Computed values

- gaseous BH3(PH3)⁺, doublet, cation of: trihydrido(phosphine)boron: ωB97X-D3(BJ) shortest B-H distance (center to ligand) 1.178 Å, longest B-H distance (center to ligand) 1.283 Å, B-P distance 1.909 Å, smallest H-B-H angle 48 degrees, largest H-B-H angle 118 degrees, smallest H-B-P angle 114 degrees
- gaseous BH2OC(CH3)(CHC(CH3)(O)): PBE0-D3(BJ) shortest B-H distance 1.200 Å, longest B-H distance 1.21 Å, B-O distance 1.53 Å, C-O distance 1.27 Å, shortest C-C distance 1.390 Å, longest C-C distance 1.49 Å